Sn_Ti in alpha-AuTi (1/16 substitution) was studied in r2SCAN, where its a-axis length equals 3.331 Å, its lattice parameter c equals 6.119 Å, its ⟨d⟩ from the doped site to its 14 NNs equals 3.026 Å and its per-atom volume change ΔV/V_0 equals 0.868 %.
The (001) surface of KAs (space group P212121) (5.8 Å film) was studied in r2SCAN+D3(BJ), where its ionization potential (IP) equals 2.04 eV.
Within PBEsol, Ge_Al in SnAlV6 (space group Pm-3, no. 200) (1/4 substitution) is found to have an average DOS within approximately ±0.4 eV of the Fermi level of 1.369 states/eV per atom, a spin polarisation near the Fermi level of -2.01 %, a total magnetic moment per cell of 1.448 μ_B and a largest local magnetic moment (spin contribution) of 0.048 μ_B.
Within PBEsol, Se substituting for Te in Sr2TeH2 (space group I4/mmm) (1 in 9) is found to have a substitutional energy of -0.31 eV.
Within PET-OMat-S (machine-learned potential), Ag2GeS2Se (space group Cmc2_1, no. 36) (remark: without LO-TO splitting) is found to have a highest phonon wavenumber at q = 0 (without LO–TO splitting) of 377 1/cm.
Within rVV10, a two-dimensional crystal of Pt2ZrS2Se4 (space group Cm, no. 8) (thickness of 2 layers) is found to have a directionally averaged hole effective mass (harmonic mean) of 5.729 m₀.
Within PET-MAD-S 1.6 (machine-learned potential), ZnHf2C (space group P6_3/mmc, no. 194) is found to have a lowest optical-branch frequency at the BZ center (negative for an imaginary mode) of 38.39 1/cm.
Within HISS, the (101) surface of PtTe (space group P42/mmc) (6.8 Å film) (remark: doubtful: it includes the strain energy of another functional's geometry) is found to have a specific surface energy of 0.72 J m⁻².
Within r2SCAN-L, Co_Mg in FeMg2O4 (space group I4_1/amd, no. 141) (1/8 substitution) is found to have an average DOS within approximately ±0.4 eV of the Fermi level of 0.344 states/eV per atom, a spin polarisation near the Fermi level of 98.34 %, a total magnetic moment per cell of 17 μ_B and a largest local magnetic moment (spin contribution) of 3.507 μ_B.
The (101) surface of LaTiSb2 (space group P4/nmm) (11.9 Å film) was studied in HSEsol, where its work function equals 4.11 eV.
Within r2SCAN, GaPt2Zr2Sb (space group I-42d, no. 122) is found to have a ΔH_f of -1.15 eV/atom.
Within HISS, the (110) surface of Ta4CoAl (space group P4/mcc) (8.8 Å film) (remark: doubtful: it includes the strain energy of another functional's geometry) is found to have a specific surface energy of 3.23 J m⁻².
Within TASK, PtFe2Ta (space group I-4m2, no. 119) is found to have a net spin moment of 1.06 μB/atom.
Al2BiLaO6 (space group R32, no. 155) was studied in r2SCAN, where its a-axis length equals 5.363 Å and its lattice parameter c equals 13.04 Å.
Within r2SCAN, Fe2YLaCSi2 (space group Cm, no. 8) is found to have a calculated bandgap energy of 0.00 eV.
Within BLYP, Vac_W^× in FeW2Ta3 (space group P4/mmm, no. 123) (24-atom cell, μ_i = μ_i(pure element)) (remark: doubtful: it includes the strain energy of another functional's geometry) is found to have a ΔE_f of 2.00 eV.